Calculated properties

CCSD(T)//ωB97X-D3(BJ) gives the gas-phase dissociation In(SiMe3)Cl2 → In(SiMe3)Cl + Cl (remark: not checked against measurements) a dissociation energy at 0 K of 3.95 eV.